Within PET-OMat-S (machine-learned potential), MgHgSi₂As₄ (I-4, #82) is found to have a C44 of 40.57 GPa, a Poisson's ratio (Voigt–Reuss–Hill average) of 0.284, a polycrystalline P-wave velocity of 4.444 km s⁻¹, a polycrystalline transverse sound velocity of 2.439 km s⁻¹ and a θ_D^el of 278.8 K. Within SevenNet-0 (machine-learned potential), Sc₂HfO (P6₃/mmc, #194) (remark: doubtful: it relaxed to a cell whose proportions differ from the given one's by over 8%) is found to have a C44 of 8.96 GPa, a Poisson's ratio (Voigt–Reuss–Hill average) of 0.444, a polycrystalline P-wave velocity of 5.131 km s⁻¹, a polycrystalline transverse sound velocity of 1.633 km s⁻¹ and a θ_D^el of 211.3 K. Within PET-MAD-S 1.6 (machine-learned potential), ordered Sn₀.₁Si₀.₉ (R3m, #160) is found to have a C44 of 43.30 GPa, a Poisson's ratio (Voigt–Reuss–Hill average) of 0.246, a Vickers hardness H_V from an empirical formula of 7.375 GPa, a polycrystalline P-wave velocity of 7.101 km s⁻¹, a polycrystalline transverse sound velocity of 4.122 km s⁻¹ and a θ_D^el of 490.0 K. Within PET-OMat-S (machine-learned potential), Sr₂PdAl₃ (P-6m2, #187) is found to have a C44 of 24.31 GPa, a highest Gamma-point phonon wavenumber of the calculated cell of 360.0 1/cm, a Poisson's ratio (Voigt–Reuss–Hill average) of 0.286, a polycrystalline P-wave velocity of 4.246 km s⁻¹, a polycrystalline transverse sound velocity of 2.324 km s⁻¹ and a θ_D^el of 257.9 K. Sc3ZnO (P63/m) was studied in MACE-MPA-0 (machine-learned potential), where its C44 equals 15.91 GPa, its Poisson's ratio (Voigt–Reuss–Hill average) equals 0.325, its polycrystalline P-wave velocity equals 5.712 km s⁻¹, its polycrystalline transverse sound velocity equals 2.910 km s⁻¹ and its θ_D^el equals 378.7 K. LaSb₂O₄I (P4/mmm, #123) was studied in SevenNet-0 (machine-learned potential), where its C44 equals 5.45 GPa and its Poisson's ratio (Voigt–Reuss–Hill average) equals 0.335. Within PET-MAD-S 1.6 (machine-learned potential), BaCaLi₂Zn₂ (P-3m1, #164) is found to have a C44 of 8.98 GPa, a Poisson's ratio (Voigt–Reuss–Hill average) of 0.331, a polycrystalline P-wave velocity of 3.285 km s⁻¹, a polycrystalline transverse sound velocity of 1.651 km s⁻¹ and a θ_D^el of 183.6 K. Within HSE12s, Mg₃SnTe₄ (P4/mmm, #123) is found to have a C44 of 25.56 GPa, a Poisson's ratio (Voigt–Reuss–Hill average) of 0.242, a polycrystalline P-wave velocity of 4.122 km s⁻¹, a polycrystalline transverse sound velocity of 2.404 km s⁻¹ and a θ_D^el of 262.3 K. Within PET-OMat-S (machine-learned potential), Ga₇NP₆ (R3m, #160) is found to have a C44 of 43.12 GPa, a Poisson's ratio (Voigt–Reuss–Hill average) of 0.252, a Vickers hardness H_V from an empirical formula of 7.181 GPa, a polycrystalline P-wave velocity of 5.862 km s⁻¹, a polycrystalline transverse sound velocity of 3.377 km s⁻¹ and a θ_D^el of 414.3 K. Within PET-MAD-S 1.6 (machine-learned potential), CaRh₃SiGe (P-6m2, #187) is found to have a C44 of 88.65 GPa, a Poisson's ratio (Voigt–Reuss–Hill average) of 0.250, a polycrystalline P-wave velocity of 5.982 km s⁻¹, a polycrystalline transverse sound velocity of 3.453 km s⁻¹ and a θ_D^el of 447.3 K. Within PET-OMAD-S (machine-learned potential), RhF₃ (R-3c, #167) is found to have a C44 of 61.64 GPa, a Poisson's ratio (Voigt–Reuss–Hill average) of 0.250, a polycrystalline P-wave velocity of 4.455 km s⁻¹, a polycrystalline transverse sound velocity of 2.572 km s⁻¹ and a θ_D^el of 374.1 K. Within PET-MAD-S 1.6 (machine-learned potential), CuGa2AsS2 (I-4m2) is found to have a C44 of 47.54 GPa, a Poisson's ratio (Voigt–Reuss–Hill average) of 0.286, a polycrystalline P-wave velocity of 5.030 km s⁻¹, a polycrystalline transverse sound velocity of 2.755 km s⁻¹ and a θ_D^el of 336.3 K. ordered Hg₀.₆Zn₀.₄Se (R3m, #160) was studied in PET-MAD-S 1.6 (machine-learned potential), where its C44 equals 16.21 GPa, its Poisson's ratio (Voigt–Reuss–Hill average) equals 0.342, its polycrystalline P-wave velocity equals 3.272 km s⁻¹, its polycrystalline transverse sound velocity equals 1.604 km s⁻¹ and its θ_D^el equals 179.1 K. CsKNa₂Te₂ (P4mm, #99) was studied in PET-OMat-S (machine-learned potential), where its C44 equals 6.18 GPa, its Poisson's ratio (Voigt–Reuss–Hill average) equals 0.293, its polycrystalline P-wave velocity equals 2.719 km s⁻¹, its polycrystalline transverse sound velocity equals 1.472 km s⁻¹ and its θ_D^el equals 144.2 K. FrAgCuPo₂ (I-4m2, #119) was studied in PET-MAD-S 1.6 (machine-learned potential) (remark: doubtful: it relaxed to a cell whose proportions differ from the given one's by over 8%), where its C44 equals 17.80 GPa, its Poisson's ratio (Voigt–Reuss–Hill average) equals 0.273, its polycrystalline P-wave velocity equals 2.403 km s⁻¹, its polycrystalline transverse sound velocity equals 1.343 km s⁻¹ and its θ_D^el equals 138.8 K. Within SevenNet-l3i5 (machine-learned potential), KNaTe (P-62m, #189) is found to have a C44 of 10.87 GPa, a Poisson's ratio (Voigt–Reuss–Hill average) of 0.277, a polycrystalline P-wave velocity of 3.291 km s⁻¹, a polycrystalline transverse sound velocity of 1.829 km s⁻¹ and a θ_D^el of 185.7 K. Within PET-MAD-S 1.6 (machine-learned potential), ScSeF (P6₃/mmc, #194) is found to have a C44 of 59.82 GPa, a Poisson's ratio (Voigt–Reuss–Hill average) of 0.289, a polycrystalline P-wave velocity of 5.921 km s⁻¹, a polycrystalline transverse sound velocity of 3.225 km s⁻¹ and a θ_D^el of 425.4 K. FePb2 (I4/mcm) was studied in HSE (remark: doubtful), where its C44 equals 17.78 GPa, its Poisson's ratio (Voigt–Reuss–Hill average) equals 0.304, its polycrystalline P-wave velocity equals 2.751 km s⁻¹, its polycrystalline transverse sound velocity equals 1.461 km s⁻¹ and its θ_D^el equals 169.4 K. Mg₂Rh (I4/mcm, #140) was studied in SevenNet-l3i5 (machine-learned potential), where its C44 equals 21.20 GPa, its Poisson's ratio (Voigt–Reuss–Hill average) equals 0.360, its polycrystalline P-wave velocity equals 4.686 km s⁻¹, its polycrystalline transverse sound velocity equals 2.194 km s⁻¹ and its θ_D^el equals 277.8 K. Within GGA-PBEsol, ScPdCuZn (F-43m, #216) is found to have a C44 of 50.19 GPa, a direction-averaged Drude plasma frequency of 6.058 eV, a product of resistivity and electron mean free path, averaged over directions of 8.686 10⁻¹⁶ Ω m², a Poisson's ratio (Voigt–Reuss–Hill average) of 0.390, a polycrystalline P-wave velocity of 4.609 km s⁻¹ and a polycrystalline transverse sound velocity of 1.959 km s⁻¹. Mn₂CoNi₉ (P-3m1, #164) was studied in MACE-MPA-0 (machine-learned potential), where its C44 equals 87.73 GPa, its Poisson's ratio (Voigt–Reuss–Hill average) equals 0.285, its polycrystalline P-wave velocity equals 6.213 km s⁻¹, its polycrystalline transverse sound velocity equals 3.409 km s⁻¹ and its θ_D^el equals 504.6 K. PtCu₄ (I4/m, #87) was studied in PET-OMat-S (machine-learned potential), where its C44 equals 70.00 GPa, its Poisson's ratio (Voigt–Reuss–Hill average) equals 0.363, its polycrystalline P-wave velocity equals 4.390 km s⁻¹, its polycrystalline transverse sound velocity equals 2.037 km s⁻¹ and its θ_D^el equals 292.9 K. LaMo₅ (P4/mmm, #123) was studied in PET-OMat-S (machine-learned potential), where its C44 equals 17.88 GPa, its Poisson's ratio (Voigt–Reuss–Hill average) equals 0.371, its polycrystalline P-wave velocity equals 4.662 km s⁻¹, its polycrystalline transverse sound velocity equals 2.111 km s⁻¹ and its θ_D^el equals 269.1 K. TiIrRhCu (F-43m, #216) was studied in GGA-PBEsol, where its C44 equals 127.1 GPa and its Poisson's ratio (Voigt–Reuss–Hill average) equals 0.378.